First-principles data

zinc-blende GeC (F-43m), P substituting for Ge, 1 in 16; r²SCAN+D3(BJ) (remark: doubtful: it includes the strain energy of another functional's geometry); substitution energy 1.00 eV
MoW₂C₃ (P-6m2, hexagonal), P_{C} center (next to 6 W), 1 out of 12; DFT (r2SCAN); substitution energy 1.02 eV
Al₄In₄P₄Sb₃As (R3m, rhombohedral), Cd_{In} center (next to 3 P and 1 Sb), 1 out of 8; DFT-PBE; substitution energy 0.68 eV
PtCoSi₄ (R-3m, rhombohedral), Ni_{Co} center, 1 out of 4; MACE-MPA-0 (machine-learned potential); substitution energy 0.51 eV
GeSi7 (Pm), B substituting for Si (site 1 of 7), 1 in 28; PET-MAD-S 1.6 (machine-learned potential); substitution energy 0.60 eV
ZnHgSe₂ (R3m, rhombohedral), In_{Hg} center, in-plane biaxial strain of -1%, (0001) orientation (pseudocubic {111}), 1-in-7 substitution; SevenNet-l3i5 (machine-learned potential); substitution energy -0.93 eV
KHg2 (Imma), Sr substituting for K, 1 in 8; optB88-vdW (remark: doubtful: it includes the strain energy of another functional's geometry); substitution energy -0.68 eV
MoTaN (P4/nmm, tetragonal), C_{N} center, 1 out of 8; DFT (r2SCAN); substitution energy 1.04 eV